At the r²SCAN+rVV10//rev-vdW-DF2 level, boron-assisted abstraction MoOCl4* + B* → MoOCl3* + BCl* on Mo(110) precovered with 23.2 B per nm² (cell cross-section 1.12 nm^2) (remark: the same calculation in rev-vdW-DF2 missed its lab check on clean surfaces' barriers; an adsorbed state may be short-lived; the barrier may be too high, as the path starts above the reactants' lowest state; DFT didn't follow the whole path) shows an activation barrier from the separately adsorbed reactants of 1.33 eV. According to rev-vdW-DF2, the CH2CHCHCH2O + O → CH2CHCHCHO + OH reaction with all species adsorbed on Ru(0001) (remark: this method missed its lab check) has an activation barrier from the separately adsorbed reactants of 1.63 eV. According to optB88-vdW//rev-vdW-DF2, the reaction Rh(CH2CHCHCH2)(Cp)* + O* → Rh(CH2CHCHCH)(Cp)* + OH* on Rh(111) (remark: the same calculation in rev-vdW-DF2 missed its lab check) has an activation barrier from the separately adsorbed reactants of 1.57 eV.